* SiH* → H* + Si* on Ni/Si-terminated NiSi(111): r²SCAN+rVV10//rev-vdW-DF2 (remark: not checked against measurements) energy of reaction with all species adsorbed separately -0.32 eV
* the gas-phase dissociation TiCl3Br⁺ → TiCl3⁺ + Br: ωB97M-V//ωB97X-D3(BJ) (remark: not checked against measurements) dissociation energy (T = 0 K) 1.26 eV
* the reactant complex of the gas-phase ligand exchange Ir(Me-amd)(CO)2 + BH3 → IrH(CO)2 + BH2N(C(CH3)(NCH3))(CH3), singlet; Me-amd: N,N'-dimethylacetamidinate: PBE0-D3(BJ)//ωB97X-D3(BJ) (remark: not checked against measurements) enthalpy relative to the separated reactants at 298 K -111.8 kJ/mol
* +2 charge state of a peroxide created by self-trapping of holes in a-Ga-Zn-O (Ga-to-Zn ratio of 1 to 1), at most a few Å from an O site at E_VBM, starting coordination 3 × Zn (r = 1.89, 1.90, 1.91 Å), μe at the CBM, vs. the perfect film: HISS (remark: a learned potential made the glass; not checked against measurements, and a related check on crystals missed; one site in one model) ΔEf (charge +2) 5.72 eV
* aqueous cleavage of the Si-Si bond of Si(BH3⁻)(SiH3)(OH)-SiH3 (a cluster model of silicon with boron) by HF, 3 additional explicit water molecules, 1 M etchant, associative pathway, not the lowest path found: LC-ωPBE-D3(BJ)/SMD//B3LYP-D4 (remark: this method missed its lab check) overall free-energy barrier ΔG‡ (25 °C, largest climb from the reactants or any earlier minimum) 116.6 kJ/mol
* interstitial Al solute atom in hydrogenated amorphous silicon carbonitride SiCN:H (39% H), for q = +3, averaged over cells with only the lowest-energy site of each counted: DFT-r2SCAN (remark: this method missed its lab check; the glass is a bond-switching model) nearest-neighbor distance of Al 1.75 angstrom
* (CH3)3CNH2 adsorbed on the Co(0001) surface: r²SCAN+rVV10//rev-vdW-DF2 (remark: the same calculation in rev-vdW-DF2 missed its lab check) E_ads (negative if bound) -1.28 eV, E_f [CH4(g)/NH3(g)/H2(g) reference] 1.65 eV
* gas-phase reaction SiEtCl3 → SiEtCl2 + Cl: ωB97M-V//PBE0-D3(BJ) ΔH_diss(298 K) of the bond 475.5 kJ/mol, ΔrG (298 K, 1 bar) 434 kJ/mol, ΔrG (500 K, 1 bar) 405 kJ/mol, ΔrG (700 K, 1 bar) 376 kJ/mol